Simulation summary

Co2W (Immm, no. 71) by rev-vdW-DF2 (remark: doubtful: it includes the strain energy of another functional's geometry) → formation energy 0.02 eV/atom